Simulation summary

## S vacancy near the interface of a-HfO$_2$ on ML MoS$_2$, 1.5 Å inside the 1L-MoS$_2$ from interface 1, site with 3 bonds to Mo
HSE06+D3(BJ) results
remark: one site in one model; a broken-symmetry spin state
total spin magnetic moment (q = -1): 1 μ_B
R$_{min}$(Mo-Mo) across the vacancy (charge -1): 3.09 angstrom
Hirshfeld spin population of the most spin-polarized atom, Mo, charge state -1: 0.64 μ_B

## vitreous Zn$_2$SiO$_4$, reaction Si-O + CH3OH → Si-OCH3 + H-O of one molecule with one Si-O bond, scission of one typical 1.65 Å bond, first shell of attacked Si: 4 O, of departing O: 1 Si + 2 Zn, O-centered angles involving this bond 90° and 161°
r2SCAN on r2SCAN+rVV10 geometries results
remark: the same calculation in r2SCAN+rVV10 missed its lab check on reaction energies; a learned potential made the glass; other bonds change too; the search is unsure in glasses with a metal; the attacked bond doesn't fully break; includes a lasting rearrangement of the glass
energy of the product minus that of the free molecule plus the empty glass: 2.37 eV

## the reaction HCHO* → CH2* + O* on Mo(110) precovered with 1.8 CH2CHCHCH2 per nm², 1.12 nm² cell
optB88-vdW//rev-vdW-DF2 results
remark: not checked against measurements; the layer has a lower arrangement that the search missed
reaction energy with each species adsorbed separately: -1.54 eV

## Al(111) with Mo in a quarter of its top layer
GGA-PBEsol results
remark: the added element's arrangement is assumed
ε$_d$ − E$_F$ of surface-layer Mo: -0.06 eV

## monoclinic HfO$_2$ (space group P2$_1$/c), C–Nb defect pair ($\mathrm{C_{O}}$–$\mathrm{Nb_{Hf}}$), charge 0, spin 1/2, on the O site with 4 Hf at a mean 2.20 Å, about C1 symmetry, nucleus: O with 3 Hf at 2.14 to 2.24 Å and 1 Nb at 2.23 Å, 2.53 Å from the atom with the most spin
r2SCAN on HSE06 geometries results
remark: this charge is never the stable one; in a test radical the isotropic part was over 25% off the all-electron value
¹⁷O hyperfine coupling (A$_{xx}$ + A$_{yy}$ + A$_{zz}$)/3: -31.5 MHz
A$_{dip}$(¹⁷O) (A∥ = A$_{iso}$ + 2A_dip): -11.1 MHz

## β-Si$_3$N$_4$, Hf–vacancy defect pair ($\mathrm{Hf_{Si}}$–$\mathrm{V_{N}}$), 3-coordinate N site, mean N–Si bond length 1.73 Å, spin-only moments 0 μB (charge -1) and 1 μB (charge -2), charge -2 in a higher-lying local minimum
r²SCAN results
generalised configuration coordinate offset ΔQ between the -1 and -2 charge states: 1.33 amu^½ Å
maximum ionic displacement between the -1 and -2 charge states: 0.08 angstrom

## orthorhombic (Pca2_1) Hf$_{0.5}$Zr$_{0.5}$O$_2$(001) ferroelectric capacitor with Ti-terminated TiN(111) electrodes at zero bias, 8 cation planes thick, ordered alloy, rock-salt TiN strained to fit the film, abrupt single-domain model, polarization counted from cubic fluorite, with Ta in place of all the outermost cations and 1/2 O added for each outermost cation at its top interface, polarized away from the top interface
r2SCAN+rVV10 results
remark: not checked against measurements; the film became distorted at an interface
zero-field surface-normal polarization of the local structure at mid-thickness (cubic fluorite taken as P = 0): 45.4 μC cm⁻²
electric flux density at the center of the film: 42.9 μC cm⁻²
out-of-plane strain ε$_{zz}$ in the middle of the film (vs. bulk at the same in-plane lattice constants): 0.3 %
average out-of-plane polar displacement of cations relative to anions in the bulk: 0.29 angstrom

## a-In–Ga–Zn–O with cation ratio In:Ga:Zn = 1:1:2, In atom (with a share of the trapped electrons; neighbours O at 2.15, 2.24, 2.32 and 2.33 Å; nearest metal Zn at 2.67 Å; 1.89 Å from the defect) at an O vacancy with one H 3.7 Å away (charge -1; as H on metal; the missing O was bonded to 2 Ga and 1 Zn; the metals nearest to the vacant site are Zn at 1.4 Å, In at 1.9 Å, Zn at 2.3 Å, Ga at 3.0 Å and Zn at 3.3 Å)
HSE06 on r2SCAN geometries results
remark: such values missed their lab check, which had only other elements; a learned potential made the glass; metals trap two of the electrons, and in HSE06 such forms are almost never as stable as charge +1
¹¹⁵In quadrupole coupling C_Q (eQV_zz/h): -444 MHz
asymmetry parameter η of the electric field gradient tensor: 0.39

## reaction Si3H8* + Cl* → SiH3SiH2SiH2* + HCl* on Si-terminated MnP-type RhSi(011) (axes b < a < c) precovered with 7.6 Cl per nm², in-plane cell area 1.58 nm²
RPBE//rev-vdW-DF2 results
remark: an adsorbed state may be short-lived; the layer rearranges into a higher form than its reference, and a lower one may exist
activation energy relative to the separately adsorbed reactants: 2.39 eV

## α-cristobalite SiO$_2$(101) slab with 4.9 single Si–OH groups per square nanometer of surface, reaction O-AlH2(NEtMe2)* + H2O → O-AlH(OH)(NEtMe2)* + H2 (co-reactant's ligand exchange; following O-H* + AlH3(NEtMe2) → O-AlH2(NEtMe2)* + H2; the grafted Al is bonded to one O of the surface), in-plane supercell area of 1.63 nm²
HSE06-D3(BJ)//r2SCAN+rVV10 results
calculated electronic gap of the thin slab model with its surface states prior to the reaction step: 6.37 eV
slab HOMO energy vs. vacuum before reaction: -7.17 eV
lowest unoccupied eigenvalue of the slab prior to the step (E$_{vac}$ = 0): -0.80 eV
calculated energy gap of the thin slab including surface states at the reaction's saddle point: 6.40 eV
calculated E$_{gap}$ (thin slab, incl. surface states, after reaction, any gas product removed): 6.69 eV
top of the slab's occupied states referenced to vacuum after the step once any gaseous product has left: -7.39 eV

## wurtzite GaN (space group P63mc), Be on Ga's site next to Sn on Ga's site, charge 0, atom: Be with 4 N at 1.79 to 1.86 Å, part of the defect
PBEsol ΔSCF on r2SCAN geometries results
remark: such values missed their lab check, which had only other elements
Be 1s core-level binding energy shift relative to substitutional Be on the Ga site in charge state -1: 0.44 eV

## 4H-SiC, C–Si defect pair ($\mathrm{C_{Si}}$–$\mathrm{Si_{C}}$), 4H polytype, charge +1, Cs symmetry, local vibrational mode: the 2nd highest of 5, mostly of atoms other than the defect's C and Si, in a phonon gap
r²SCAN results
remark: its lab check passed, but had no case like this; less sure, as it changed much in a smaller cell
Δω$_{harm}$ (¹²C→¹³C at defect C): -1.7 cm-1
harmonic frequency shift on substituting ¹³C for ¹²C at a neighbouring site 1.65 Å from the defect C atom: -15.1 cm-1

## bimolecular gas-phase insertion step SiCl2 + RuCl4 → Ru(SiCl3)Cl3
ωB97X-D3(BJ) results
Hirshfeld partial charge on Ru in the reaction product: 0.36 e
Hirshfeld partial charge on Si in the reaction product: 0.20 e

## Si(100)-(2×1) with every dimer capped by one NH$_2$ and one H, the NH$_2$ groups aligned on one side of the row, surface N atom (bonded to 2 H and Si, and to Cl of the adsorbate; donating an H bond to N; level with the adsorbate-free surface's top heavy atom) beside intact adsorbed ClF3, surface coverage 0.85 nm⁻²
PBEsol ΔSCF on r2SCAN+rVV10 geometries results
remark: at best metastable, as a reacted form is lower
N 1s binding energy (referenced to the vacuum level of the adsorbate-free surface, calibrated to one measured line): 403.72 eV

## GaAl3P4 (space group P-43m), Nb on Al's site, an ordered alloy, with the pure elements as reservoirs
rev-vdW-DF2 with HSE06 band edges results
remark: not checked against measurements
defect formation energy E^f for a mid-gap Fermi level: 2.51 eV
favored charge state for the Fermi level at the gap center: 1 e

## amorphous Ga-Zn mixed oxide with a molar Ga-to-Zn ratio of 1:1, O atom (bonded to 2 Ga and 1 Zn at 1.82 to 2.00 Å), pristine, quenched model 7
LAK on r2SCAN geometries results
remark: such values missed their lab check; a learned potential made the glass; the sign means little, as η is near 1
¹⁷O quadrupole coupling C_Q (eQV_zz/h): -4.05 MHz

## alpha-Al$_2$O$_3$, Al interstitial ($\mathrm{Al_{i}}$), charge -1, C1 symmetry, atom: the defect's Al, with 3 O and 2 Al as neighbours
PBEsol at r2SCAN's lattice results
remark: the structure may be metastable in r2SCAN
Einstein wavenumber ν̃_E in the stiffest direction with the remaining atoms held fixed: 519 cm-1

## bare Cu(111), O atom (bonded to H and C; donating an H bond to O) of intact adsorbed 2,2,6,6-tetramethyl-3,5-heptanedione (enol), coverage 0.67 per nm²
PBEsol ΔSCF on r2SCAN+rVV10 geometries results
remark: its lab check passed, but had no case like this
BE(O 1s) relative to the Fermi edge with single-line experimental calibration: 532.82 eV

## the aqueous cleavage of the Si-N bond of Si(CH3)3-NHSiH3 (a cluster model of SiCN) by HF with H3PO4, 3 further explicit waters, etchant at 1 mol/L, its parts already together, direct path with no adduct
ωB97M-V/C-PCM//B3LYP-D4 results
remark: this method missed its lab check; the change with temperature is unreliable; a lower path may exist; ωB97M-V's Si-N barriers are far below those from measured etch rates
log10 of the pseudo-first-order Eyring rate constant per bond in s⁻¹ at 80 °C and 1 mol/L preassociated etchant: 3.6
log10 of the pseudo-first-order Eyring rate constant per bond in s⁻¹ at 160 °C and 1 mol/L preassociated etchant: 3.5

## TaN (space group P$\bar{6}$m2), Au impurity, chemical potentials bounded by the elemental phases or spontaneous vacancy formation, competing compounds not considered
PBEsol on r2SCAN geometries results
remark: the same calculation in r2SCAN missed its lab check; may not be converged with the cell's size; this route is in doubt
activation energy for N-vacancy-mediated diffusion at equilibrium under Ta-rich conditions, referenced to the most stable site: 8.94 eV
equilibrium activation energy for diffusion by the N vacancy mechanism, relative to its most stable site (N-rich limit): 16.95 eV

## In3AlAs4 (space group P-43m), K on Al's site, an ordered alloy
r2SCAN+rVV10 results
net atomic charge of K from Bader analysis, defect charge state +1: 0.77 e
net atomic charge of K from Bader analysis, defect charge state 0: 0.76 e
net atomic charge of K from Bader analysis, defect charge state -2: 0.74 e

## CdF$_2$ (111), reaction Cd* + NH3(g) → Cd(NH3)* at a top Cd atom (originally bonded to 7 F), surface area of 1.50 nm² per cell
r2SCAN+rVV10 results
remark: not checked against measurements
ligand uptake energy (negative = exothermic): -1.09 eV

## reaction Ru(MeCp)2* → Ru(MeCp)* + (MeCp)* on Ru(0001) precovered with 7.5 O per nm², in-plane cell area 1.59 nm²
RPBE//rev-vdW-DF2 results
remark: DFT didn't follow the whole path
E$_{TS}$ relative to the gas-phase reactant: 2.55 eV

## isolated Mn adatom on Ir(111) under 1.5% biaxial compressive strain
transition-state theory on r2SCAN+rVV10 results
remark: not checked against measurements; only a scale, as the barrier is under 3 kT
per-path rate constant for hopping in the lowest-barrier direction at 400 °C: 1.4e+11 s⁻¹